DFT results

Q: What does scalar-relativistic ωB97M-V give for a pair of neutral P and Fe atoms in vacuum (collision treated classically, repulsive wall only, lowest state found, as a function of relative translational energy) (remark: not checked against measurements)?
A: The momentum-transfer cross section (at 100 eV) is 2.90 Å², the momentum-transfer cross section (at 300 eV) is 1.77 Å², the momentum-transfer cross section (at 1000 eV) is 0.875 Å² and the momentum-transfer cross section (at 3000 eV) is 0.402 Å².